Calculated properties

Sc5InAl2 (space group I4/mcm, No. 140) / DFT-HSE06 / electronic density of states near the Fermi level (within about 0.4 eV): 0.660 states/eV per atom
Ru6NiCu2Al5 (space group P4mm, No. 99), Fe_Ru (site 3 of 6), 16.7% Fe doping / PBEsol+SOC / electronic density of states near the Fermi level (within about 0.4 eV): 0.965 states/eV per atom / net spin magnetic moment per cell: 1.977 Bohr magnetons / largest local magnetic moment (spin contribution): 1.590 Bohr magnetons / largest orbital moment magnitude on any atom: 0.059 Bohr magnetons
CaMn2As2 (space group P-3m1, No. 164), P_As, substitution level 1/12 / DFT-PBEsol / electronic density of states near the Fermi level (within about 0.4 eV): 0.507 states/eV per atom / net spin magnetic moment per cell: 0.007 Bohr magnetons / largest local magnetic moment (spin contribution): 3.284 Bohr magnetons
ZrTi3Mn2 (space group P4/mmm, No. 123) / DFT (LDA) / electronic density of states near the Fermi level (within about 0.4 eV): 1.242 states/eV per atom